crystal & case & theory & remark & initial-state Zn 1s binding energy relative to the average for zinc in the defect-free film [eV] & initial-state zinc 1s core-electron binding energy minus that of the same atom without the defect [eV] \\
\hline
glassy InGaZnO4 & Zn atom (bonded to 5 O; 2.44 Å from the defect) at interstitial H (charge -1; as a hydroxyl; nearest metals Ga at 2.3 Å, Ga at 2.4 Å, Zn at 2.4 Å, In at 2.6 Å and Zn at 2.7 Å) & DFT (r2SCAN) & not checked against measurements; a learned potential made the glass; it may ionize in a larger cell; metals trap two of the electrons, and in HSE06 such forms are almost never as stable as charge +1; includes a lasting rearrangement of the glass; without the cell's charged background, about 0.2 eV higher per unit of positive charge; with the core hole its sign may differ & -0.11 & 0.13 \\